DFT results

## RaCeMn2O5 (P4/mmm)
r2SCAN+U results
Ce 5d electron count per atom (filled states): 1.3
centroid of the occupied Ce 5d PDOS (E_F = 0): -4.84 eV
Ce 4f electron count per atom (filled states): 1.0
centroid of the occupied Ce 4f PDOS (E_F = 0): -1.10 eV
Mn 3d electron count per atom (filled states): 5.1
centroid of the occupied Mn 3d PDOS (E_F = 0): -4.01 eV

## LiUI6 (C2)
r2SCAN+rVV10 results
m_e* along b: 7.5 m₀
effective electron mass in the a direction: 8.2 m₀

## Gd2Zn2SbAsO2 (P4mm)
r2SCAN shifted to the HSE06 gap results
calculated energy difference ΔE (absorption onset minus band gap): 0.70 eV
energy at which direct absorption first reaches 10 per micrometre: 2.31 eV
α at 589 nm (direct transitions only): 4.7 per μm
ideal solar conversion efficiency of a 0.5 micron thick PV cell without phonon-assisted absorption: 19.7 %

## ZrAuZn (P-6m2)
r2SCAN results
plasma frequency: 5.29 eV
RMS Fermi velocity: 5.98 ×10⁵ m/s
ρλ: 10.7 ×10⁻¹⁶ Ω m²
lowest plasma frequency ω_p: 3.74 eV
maximum plasma frequency: 7.48 eV
ρ_0λ along the best axis: 5.38 ×10⁻¹⁶ Ω m²